Calculated properties

## LaTi2SbO6 [Cm], at 4 GPa
PBE results
calculated E_g: 0.0 eV